DFT results

compound & symmetry & functional & bulk modulus B [GPa] \\
\hline
SrCaMgP2 & P3m1 & r2SCAN & 50 \\
tetragonal Fe$_5$Pd$_7$ & P4/mmm, No. 123 & r2SCAN & 179 \\
half-Heusler ZrPdGe & - & r2SCAN & 142 \\
cubic SiF$_4$ & I$\bar{4}$3m, No. 217 & r2SCAN+rVV10 & 12 \\